Computed values

r2SCAN gives Na2 O2 (#189) a K0 of 57 GPa.
r2SCAN predicts that In3 Ti4 (#176) has an EFG tensor eigenvalue Vzz for In of 6.53 ×10²¹ V/m², an indium electric field gradient (EFG) asymmetry parameter of 0.85, an abs(CQ) for In of 122 MHz and a max. NQR freq. (In) of 19.1 MHz.
r2SCAN predicts that As1 Ni3 Zn2 (#166) has a volume-specific absorption cross-section σ_abs/V of a small sphere in H₂O (400–700 nm) of 18 μm²/μm³ and a volume-specific absorption cross-section σ_abs/V of a small sphere in H₂O (700–1350 nm) of 4.3 μm²/μm³.
r2SCAN predicts that O5 Pd1 Sr1 V1 (#2) has an EFG tensor eigenvalue Vzz for Sr of 5.12 ×10²¹ V/m², a strontium electric field gradient (EFG) asymmetry parameter of 0.23, an abs(CQ) for Sr of 37.8 MHz, a max. NQR freq. (Sr) of 6.27 MHz, an EFG tensor eigenvalue Vzz for V of 2.51 ×10²¹ V/m² and a vanadium electric field gradient (EFG) asymmetry parameter of 0.87.
r2SCAN gives C1 Hf4 In2 N1 (#164) a reflectance at 450 nm of 52 %, a reflectance at 550 nm of 50 %, a reflectance at 633 nm of 50 % and a reflectance at 650 nm of 51 %.
r²SCAN+U+rVV10 predicts that Cl6 In1 Ti1 V1 (#15) has a Néel transition temperature of 10 K, a magnetic transition temperature from mean-field theory (MFT) of 30 K, a ΘCW of 10 K, a magnon bandwidth of 19 meV and a highest magnon speed of 1.5 km s⁻¹.
r2SCAN predicts that Cl6 K1 Rh1 Ru1 (#149) has an electronic band gap at the r2SCAN level without SOC of 1.03 eV.
HSE06 gives O12 Pb4 Ti1 Zr3 (#6) a computed Eg of 3.93 eV.
HSE06 predicts that Mg4 N12 O1 P6 (#217) has a computed Eg of 5.31 eV.
r2SCAN gives Y4FeGa (P-1) a single-crystal elastic constant C44 of 28.5 GPa, a single-crystal elastic constant C55 of 22.6 GPa, a single-crystal elastic constant C66 of 15.1 GPa, a single-crystal elastic constant C14 of -5.8 GPa, a single-crystal elastic constant C15 of -13.7 GPa and a single-crystal elastic constant C16 of 1.0 GPa.
r2SCAN predicts that the 151Eu Mössbauer spectrum of Eu2GeB2O8 (Pbcn) has an isomer shift (IS) at the Eu site relative to EuF3 of 1.1 mm/s.
r2SCAN gives Ag1 F8 Hg2 Y1 (#97) a valence-band separation Ev1 − Ev2 of 0.01 eV.
r2SCAN gives Gd2Bi2O7 (Fd-3m) a magnetization M of 1.19 μB per atom.
r2SCAN gives Ti2Cu3 (Cmcm) a computed Eg of 0.00 eV.
r2SCAN predicts that Au1 Sb1 Sn4 (#63) has an Au 5d partial density of states at the Fermi level per eV per Au atom of 0.089, a Sn 5s partial density of states at the Fermi level per eV per Sn atom of 0.065, a Sn 5p partial density of states at the Fermi level per eV per Sn atom of 0.37, a Sb 5s partial density of states at the Fermi level per eV per Sb atom of 0.042 and a Sb 5p partial density of states at the Fermi level per eV per Sb atom of 0.54.
r²SCAN+U shifted to the HSE06 gap predicts that NiCo3(PO4)4 (Pm) has a zero-frequency electronic refractive index of 2.19, a clamped-ion dielectric permittivity ε(∞) of 4.78, an index of refraction at 589 nm of 2.49, an optical anisotropy Δn in the long-wavelength limit of 0.389, a birefringence at a wavelength of 589 nm of 0.743 and a direct absorption edge (α = 1 μm⁻¹) of 1.70 eV.
r2SCAN gives Ca2 S4 Si1 (#70) a shortest Si–S bond length of 2.13 angstrom and a shortest Ca–S bond length of 2.81 angstrom.
r²SCAN+rVV10 predicts that Br4 Cs2 I2 Zr1 (#139) has a valence-band separation Ev1 − Ev2 of 0.00 eV.
r²SCAN shifted to the HSE06 gap predicts that O3 Re1 Sr1 (#12) has a computed E_onset − Eg of 0.44 eV, a direct absorption edge (α = 10 μm⁻¹) of 2.66 eV, a direct optical absorption coefficient α at λ = 589 nm of 0.12 per μm and an ideal solar cell efficiency for a 0.5 μm thick absorber with direct absorption only of 14.5 %.
r2SCAN predicts that Rh4 Ru5 (#139) has a Ru 4d partial density of states at the Fermi level per eV per Ru atom of 0.85 and a Rh 4d partial density of states at the Fermi level per eV per Rh atom of 0.76.
r2SCAN predicts that Ti5Mo (P4/mmm) has an unscreened free-carrier plasma energy ħω_p of 3.86 eV, a smallest eigenvalue of the unscreened plasma frequency tensor of 2.48 eV, a first (lowest) plasmon energy of 9.24 eV, a −ε1/ε2 at 633 nm of 0.06, an absorptance averaged over the solar spectrum in the opaque limit of 40 % and a daylight transmittance of a 10 nm film of 27 %.
r2SCAN predicts that Al3 Pd1 Y1 (#62) has a shortest Pd–Al bond length of 2.43 angstrom and a shortest Y–Al bond length of 3.07 angstrom.
r2SCAN predicts that Pt2 S3 Tl1 (#164) has an EFG tensor eigenvalue Vzz for Tl of -19.3 ×10²¹ V/m², a thallium electric field gradient (EFG) asymmetry parameter of 0.00, an EFG tensor eigenvalue Vzz for S of -6.65 ×10²¹ V/m², a sulfur electric field gradient (EFG) asymmetry parameter of 0.14, an abs(CQ) for S of 11.2 MHz and a max. NQR freq. (S) of 5.60 MHz.
r2SCAN gives Cu1 Si2 Zr1 (#139) a mean ε2 over 800–2500 nm (interband only, no Drude term) of 27.